Simulation summary

1. α-quartz SiO2(10-10) with 7.6 vicinal silanols per nm², after adsorbing 0.8 HF per nm², reaction HF(g) → HF(surface, split or whole), 1.31 nm² supercell: RPBE//r2SCAN+rVV10 (remark: not checked against measurements) average ΔE of reaction over the coverage range from zero to the present coverage -0.47 eV
2. W(110)-(2×1)-O (0.5 ML, threefold hollow sites) after adsorption of 3.5 Cl atoms/nm², reaction 1/2 Cl2(g) → Cl(surface), 1.13 nm² supercell: r2SCAN+rVV10 (remark: this method missed its lab check) average ΔE of reaction over the coverage range from zero to the present coverage -2.65 eV
3. surface obtained from bare amorphous Al₂O₃ by removing 5.4 O per nm² and filling the vacated sites with S, reaction O(surface) + H2S(g) → S(surface) + H2O(g), 1.11 nm² supercell: rev-vdW-DF2//r2SCAN+rVV10 (remark: not checked against measurements; a rebuilt layer, which a real surface needn't reach; one patch of a glass that a learned potential made) average ΔE of reaction over the coverage range from zero to the present coverage 0.53 eV, coverage-averaged reaction energy, 2.7 nm⁻² → this coverage 0.80 eV
4. originally adsorbate-free Si(111) in the (2×2) adatom/rest-atom reconstruction, with 3.9 I nm⁻² added by adsorption, reaction 1/2 I2(g) → I(surface), 1.53 nm² supercell: HSE06//r2SCAN+rVV10 (remark: r2SCAN+rVV10 missed its lab check on metals; a rebuilt layer, which a real surface needn't reach) average ΔE of reaction over the coverage range from zero to the present coverage -1.90 eV, coverage-averaged reaction energy, 2.6 nm⁻² → this coverage -1.83 eV
5. GaN(10-10) terminated by one OH per top Ga and one H per top N, after OH→F substitution of 6.1 per nm², reaction OH(surface) + 1/2 F2(g) → F(surface) + 1/2 O2(g) + 1/2 H2(g), 0.99 nm² supercell: r2SCAN+rVV10 (remark: not checked against measurements) average ΔE of reaction over the coverage range from zero to the present coverage -0.59 eV